Calculated properties

With LAK on r2SCAN geometries, we obtain for hexagonal ZnO (P63mc) with As substituting for 6.25% of the Zn atoms (2.6×10²¹ cm⁻³) (neutral dopant superlattice, lattice fixed at the undoped r2SCAN value, Cs site, without SOC) (remark: not checked against measurements) an EF − EC (undoped host with the same number of electrons in jellium) of 1.746 eV.
With HSE06-D3(BJ)//r2SCAN+rVV10, we obtain for the etch reaction MnCl2(s) + C2H6(g) → MnCl(C2H5)(g) + HCl(g) of MnCl₂ bulk (R-3m) (remark: only r2SCAN+rVV10 has a lab check's verdict) a total reaction energy per atom removed of 4.58 eV.
Calculations on gaseous GaMe(iPr) (name: isopropyl(methyl)gallium) with G0W0@ωB97X-D3(BJ)//ωB97X-D3(BJ) (remark: not checked against measurements) yield a binding energy of occupied level 13 counted down from the HOMO, degenerate levels counted once of 22.3 eV, a binding energy of occupied level 14 counted down from the HOMO, degenerate levels counted once of 24.8 eV, a binding energy of occupied level 15 counted down from the HOMO, degenerate levels counted once of 25.2 eV and a binding energy of occupied level 16 counted down from the HOMO, degenerate levels counted once of 25.5 eV.
With LAK on r2SCAN geometries, we obtain for an O atom (bonded to 2 Ga and 1 Zn; 2.85 Å from the defect) at interstitial H (charge +1; as a hydroxyl; nearest metals Zn at 2.4 Å, Ga at 2.7 Å, Zn at 2.8 Å, Ga at 2.8 Å and Zn at 2.9 Å) in amorphous InGaZnO4 of low density (5.53 g/cm³) (remark: such values missed their lab check; a learned potential made the glass) a NQCC C_Q for ¹⁷O of 5.35 MHz.